{"formula": "zinc-blende ZnS", "case": "pressurized to 10 GPa", "xc": "revPBE+D3(BJ)", "hole mass (harmonic mean over directions) [m_e]": 0.380, "measured": "ZnS (zincblende, F-43m) at ambient pressure: hole mass = 0.59 m_e (300 K)"}
{"formula": "LiInO2", "sg": "I41/amd", "case": "+1% biaxial strain in the (001) plane", "xc": "PBE+D3", "remark": "doubtful", "hole mass (harmonic mean over directions) [m_e]": 1.391}
{"formula": "loellingite iron diarsenide", "case": "uniaxially strained by -3% along [100]", "xc": "r2SCAN meta-GGA", "remark": "doubtful", "hole mass (harmonic mean over directions) [m_e]": 1.707}
{"formula": "lithium zirconium nitride", "sg": "P-3m1", "case": "-1.6% (0001) biaxial strain", "xc": "DFT-LDA", "hole mass (harmonic mean over directions) [m_e]": 0.511, "energy relative to the unstrained cell [meV/atom]": 7.237, "mean in-plane stress, positive in tension [GPa]": -7.169}
{"formula": "InBPSb", "sg": "R3m", "case": "+3% biaxial strain in the (0001) plane, other dimensions held", "xc": "vdW-DF-C09", "hole mass (harmonic mean over directions) [m_e]": 0.104, "energy relative to the unstrained cell [meV/atom]": 20.04, "mean in-plane stress, positive in tension [GPa]": 4.550}
{"formula": "wurtzite CdSe", "sg": "P63mc", "case": "at 4 GPa", "xc": "rSCAN", "hole mass (harmonic mean over directions) [m_e]": 0.272, "measured": "CdSe (P63mc) at ambient pressure: hole mass = 0.6 m_e"}
{"formula": "InB3N4", "sg": "P-43m", "xc": "PBEsol+D3", "remark": "doubtful", "hole mass (harmonic mean over directions) [m_e]": 1.013}
{"formula": "GaScN2", "sg": "P3m1", "xc": "PW91+SOC", "hole mass (harmonic mean over directions) [m_e]": 2.348}
{"formula": "AlB2N3", "sg": "I-4m2", "case": "-0.8% (001) biaxial strain", "xc": "PBE+D3(BJ)", "remark": "doubtful", "hole mass (harmonic mean over directions) [m_e]": 0.795}
{"formula": "CuAu-ordered AlGaN2", "xc": "WC", "hole mass (harmonic mean over directions) [m_e]": 0.510}
{"formula": "diamond (carbon)", "case": "-1% (001) biaxial strain", "xc": "GFN1-xTB (tight binding)", "hole mass (harmonic mean over directions) [m_e]": 0.417, "energy relative to the unstrained cell [meV/atom]": 4.262, "mean in-plane stress, positive in tension [GPa]": -12.44, "measured": "C (diamond, Fd-3m): hole mass = 1.1 m_e (single crystal, 1e+16 carriers per cm³, 300 K, type IIb, p-type, optical)"}
{"formula": "perovskite potassium magnesium hydride", "case": "uniaxially strained by -1.5% along [111]", "xc": "DFT (PBEsol)", "hole mass (harmonic mean over directions) [m_e]": 0.645, "shear modulus (Hill average) [GPa]": 34.91, "Young's modulus (Hill average) [GPa]": 80.58, "uniaxial stress, positive in tension [GPa]": -1.393, "Poisson's ratio (Hill average)": 0.154}
{"formula": "Ca2MgC3N6", "sg": "C2/m", "xc": "GLLB-SC", "hole mass (harmonic mean over directions) [m_e]": 1.075}
{"formula": "GaBP2", "sg": "P3m1", "case": "+2.4% (0001) biaxial strain", "xc": "DFT (PBEsol)", "hole mass (harmonic mean over directions) [m_e]": 0.313, "energy relative to the unstrained cell [meV/atom]": 13.65, "mean in-plane stress, positive in tension [GPa]": 5.651}
{"formula": "2H-tin disulfide", "xc": "r2SCAN+D3(BJ)", "hole mass (harmonic mean over directions) [m_e]": 1.335}
{"formula": "GaYN2", "sg": "P3m1", "case": "-1.5% (11-20) biaxial strain", "xc": "DFT (PBEsol)", "remark": "doubtful", "hole mass (harmonic mean over directions) [m_e]": 2.095}
{"formula": "TiSiC2", "sg": "P-4m2", "case": "+1% (110) biaxial strain", "xc": "DFT (PBE)", "hole mass (harmonic mean over directions) [m_e]": 1.161}
{"formula": "cubic aluminum arsenide", "case": "-3% [111] uniaxial strain, lateral dimensions fixed", "xc": "TASK", "hole mass (harmonic mean over directions) [m_e]": 0.308}
{"formula": "zinc-blende cadmium telluride", "case": "pressurized to 1 GPa", "xc": "PW91", "hole mass (harmonic mean over directions) [m_e]": 0.154, "measured": "CdTe (F-43m) at ambient pressure: hole mass = 0.72 m_e"}
{"formula": "InScN2", "sg": "P-4m2", "xc": "mBJ", "hole mass (harmonic mean over directions) [m_e]": 1.181}
{"formula": "AlYN2", "sg": "P3m1", "case": "+1.5% (0001) biaxial strain", "xc": "DFT (PBEsol)", "remark": "doubtful", "hole mass (harmonic mean over directions) [m_e]": 2.456}
{"formula": "Zn2CdSSe2", "sg": "I-4m2", "xc": "PBE+D4", "hole mass (harmonic mean over directions) [m_e]": 0.239}
{"formula": "antifluorite sodium sulfide", "sg": "Fm-3m", "xc": "DFT (PBE)", "remark": "doubtful", "hole mass (harmonic mean over directions) [m_e]": 0.987}
{"formula": "2H-aluminum phosphide", "xc": "rSCAN", "hole mass (harmonic mean over directions) [m_e]": 0.458}
{"formula": "3R-silver indium oxide", "case": "+1% (0001) biaxial strain", "xc": "DFT (PBEsol)", "remark": "doubtful: the gap is so narrow that the bands may be inverted", "hole mass (harmonic mean over directions) [m_e]": 1.250}
{"formula": "Co2LiNaO4", "sg": "R-3m", "case": "m/n superlattice, m = 1, n = 1", "xc": "PBEsol+U", "hole mass (harmonic mean over directions) [m_e]": 3.258}
{"formula": "Pb2SSe", "sg": "P3m1", "xc": "r2SCAN meta-GGA", "remark": "doubtful", "hole mass (harmonic mean over directions) [m_e]": 0.341}
{"formula": "boron subphosphide", "sg": "R-3m", "case": "+2.4% (0001) biaxial strain", "xc": "vdW-DF-C09", "remark": "doubtful", "hole mass (harmonic mean over directions) [m_e]": 0.723}
{"formula": "wurtzite cadmium sulfide", "sg": "P63mc", "xc": "DFT (PBEsol)", "hole mass (harmonic mean over directions) [m_e]": 0.317, "measured": "hole mass = 0.8 m_e (300 K)"}
{"formula": "3C-SiC", "sg": "F-43m", "case": "-3.6% biaxial strain in the (001) plane, other dimensions held", "xc": "PBEsol+D3(BJ)", "hole mass (harmonic mean over directions) [m_e]": 0.538, "measured": "unstrained SiC (3C, F-43m): hole mass = 0.45 m_e"}
{"formula": "ilmenite cadmium titanate", "sg": "R-3", "xc": "DFT-LDA", "remark": "doubtful", "hole mass (harmonic mean over directions) [m_e]": 1.364}
{"formula": "GeSiO4", "sg": "I-4", "xc": "r2SCAN meta-GGA", "remark": "doubtful", "hole mass (harmonic mean over directions) [m_e]": 5.665}